Formula	System	Method	Dipole moment with the atoms 0.9 Å apart [D]	Dipole moment with the atoms 1 Å apart [D]	Dipole moment with the atoms 1.1 Å apart [D]	Dipole moment with the atoms 1.2 Å apart [D]	Dipole moment with the atoms 1.3 Å apart [D]	Dipole moment with the atoms 1.4 Å apart [D]
isolated neutral Ba–Ta diatomic system	lowest state found, positive when the dipole vector (− to +) points toward Ta	scalar-relativistic r2SCAN	-5.82	-4.71	-3.36	-1.55	-0.87	-1.11